## amorphous indium gallium zinc oxide with an atomic ratio of In:Ga:Zn = 2:3:1, In atom (bonded to 6 O; to 5 O without the defect; 2.80 Å from the defect) at interstitial H (charge -1; as a hydroxyl; nearest metals Ga at 2.3 Å, In at 2.8 Å, In at 2.8 Å, In at 2.9 Å and Ga at 2.9 Å)
r²SCAN results
remark: such values missed their lab check, which had only other elements; a learned potential made the glass; metals trap two of the electrons, and in HSE06 such forms are almost never as stable as charge +1; includes a lasting rearrangement of the glass
¹¹⁵In C_Q: -329 MHz
η$_{Q}$: 0.59

## GaF$_{3}$(01-12) carrying one additional GaF$_{3}$ formula unit, reaction Ga* + F* + CH3OH(g) → Ga(OCH3)* + HF(g) at the added Ga atom (originally bonded to 6 F), 2.01 nm^2 surface supercell
r2SCAN+rVV10 results
remark: not checked against measurements; a state may be metastable
reaction energy ΔE for taking up the ligand: -0.40 eV